Calculated properties

With PET-OMat-S (machine-learned potential), we obtain for a sheet of Sb2Te3 (-0.8% uniaxial strain along a shortest lattice vector) a strain-induced change in total energy of 0.248 meV/atom and a uniaxial stress (tension positive) of -0.333 N/m.

With PBE+U, we obtain for Fe1 La1 O6 Sr3 (space group R-3c) a formation enthalpy of -2.94 eV atom⁻¹.

With WC, we obtain for a freestanding sheet of iron telluride (FeTe) a work function Φ of 4.35 eV.

With GGA-PBE, we obtain for Nb2 Pd3 Te8 (space group Pbam) (remark: without LO-TO splitting) an ω_max(Γ) of 237 cm^-1.

Calculations on Ag8 Au1 In2 Sb1 (space group Amm2) with GGA-PBE yield a calculated band gap of 0.00 eV.

With GW (G0W0 from PBE), we obtain for ordered Sn0.5Si0.5C (space group P-4m2) (ε_biax = +2.4% in the (001) plane) a calculated band gap of 1.87 eV.

Calculations on Cr1 N3 Sr2 (space group P-1) (under 12 GPa) with HSEsol yield a calculated band gap of 1.78 eV.

Calculations on ordered InP0.25As0.25Sb0.5 (space group R3m) (ε_biax = +2% in the (0001) plane) with GGA-PBEsol yield an εzz (z normal to the (0001) plane) of -1.206 %.